GeO3Zr (Pm-3m, #221)
functional: HSEsol
photon energy at which the absorption coefficient reaches 10 μm⁻¹: 3.280 eV
R at 589 nm: 22.80 %
n at 589 nm: 2.828
absorption index k at 589 nm: 0.000
n at 193 nm: 1.740
absorption index k at 193 nm: 2.047